DFT results

Task: estimate the vdW-DF3-opt2 result for Zr3Ti6CN2 in C2/m (remark: doubtful: it includes the strain energy of another functional's geometry).
Answer: energy relative to the composition-weighted average of ZrTi2N and ZrTi2C in their Cmmm forms -3.766 meV atom⁻¹